Calculated properties

Calculations on Au3VS2Te2 in Cmm2 with PBEsol yield a polycrystalline shear wave velocity of 1.519 km/s and a Debye characteristic temperature from elastic data of 169.9 K.
Calculations on thortveitite-type indium digermanate (ε_biax = +1% in the (001) plane) with r2SCAN yield a strain energy per atom of 1.549 meV/atom and an average in-plane stress (tensile positive) of 1.899 GPa.
With GAM, we obtain for LiRh2In in Fm-3m a D(E) averaged from about 0.2 eV below to about 0.2 eV above E_F of 0.844 states/eV per atom and an average band velocity magnitude at E_F of 4.454 10⁵ m/s.
With LDA, we obtain for Lu2NO in R-3m a V/N of 12.4 A^3/atom.
With PBEsol, we obtain for Mg2ScPd3 in P4/mmm (+3% strain along [110], no Poisson relaxation) (remark: without LO-TO splitting) a highest-frequency Γ mode without LO–TO splitting of 294 cm-1.
With HSE06, we obtain for Ta2RhCu in P4/mmm a lowest optical-branch frequency at the BZ center (negative for an imaginary mode) of 98.71 cm-1.
Calculations on TlClBr2 in P1 with rVV10 (remark: without LO-TO splitting) yield a highest-frequency Γ mode without LO–TO splitting of 205 cm-1.
With HSE06, we obtain for VFe4AlSi2 in R-3m an a-axis length of 3.899 angstrom, a unit-cell edge length c of 19.15 angstrom, a mass per unit volume of 7.065 g/cc, a mean nearest-neighbor separation of 2.372 angstrom, a shortest V–neighbor distance in the first coordination shell of 2.364 angstrom and a longest center-to-vertex distance in the V coordination polyhedron of 2.376 angstrom.
Calculations on RbO2Cl in Cmcm with N12-SX yield a theoretical E_g of 4.39 eV.
Calculations on SrCaO2 in R-3m (-4.5% biaxial strain in the (11-20) plane) with PBEsol yield a V/N of 14.4 A^3/atom.
Calculations on NbW3 in Fm-3m with PET-OMAD-S (machine-learned potential) yield a bulk modulus K of 258 GPa.
Calculations on Hf2TiS3Se3 in P3m1 with optB88-vdW yield a formation energy per atom of -1.56 eV per atom.
Calculations on Hf4AlPb in I422 with HSE06 yield a D(E) averaged from about 0.2 eV below to about 0.2 eV above E_F of 0.403 states/eV per atom, a polycrystalline shear modulus in the Voigt-Reuss-Hill approximation of 72.13 GPa, a Hill-averaged Young's modulus of 179.9 GPa, a C11 of 191.1 GPa, a C12 of 90.34 GPa and a C13 of 67.77 GPa.
With r2SCAN, we obtain for CsAg2Cl2I in P2_1/m a mass per unit volume of 4.546 g/cc, a mean nearest-neighbor separation of 2.802 angstrom, an a-axis length of 7.797 angstrom, a b of 5.863 angstrom, a unit-cell edge length c of 9.250 angstrom and an angle β between the conventional lattice vectors a and c of 109.3 °.
With LDA, we obtain for MnCu in P4/mmm a D(E) averaged from about 0.4 eV below to about 0.4 eV above E_F of 0.858 states/eV per atom and a maximum spin magnetic moment on a single atom of 2.536 μB.
Calculations on CaHgF4 in P4/mmm with AK13 yield an orientationally averaged electronic relative permittivity ε_r,∞ of 2.518, an onset energy of strong light absorption (abs. coeff. 10/μm) of 4.911 eV, a 589 nm reflectivity of 4.947 %, a refractive index at 589 nm of 1.572, a k (589 nm) of 0.000 and a refractive index at 193 nm of 1.703.